compound & system & method & interatomic distance of the newly created Ga-N bond in the reaction product [Å] & interatomic distance of the newly created C-In bond in the reaction product [Å] \\
\hline
bare GaN(10-10) surface & reaction Ga(CH3)3(g) → Ga(CH3)2* + CH3* (dissociative adsorption; Ga(CH3)2 goes to the N atom and CH3 to the In atom) at two bonded surface atoms (bare In and bare N), 1.32 nm² surface cell & r2SCAN+rVV10 & 1.90 & 2.16 \\